orthorhombic CoNi5Rh2 (#55) was studied in r²SCAN, where its distance between the nearest cobalt and rhodium atoms equals 2.51 Å and its Ni–Ni nearest-neighbor distance equals 2.51 Å.
orthorhombic ZrPtZn2 (#63) was studied in r²SCAN, where its Zn–Zn nearest-neighbor distance equals 2.46 Å, its distance between the nearest platinum and zinc atoms equals 2.55 Å and its distance between the nearest zirconium and platinum atoms equals 2.76 Å.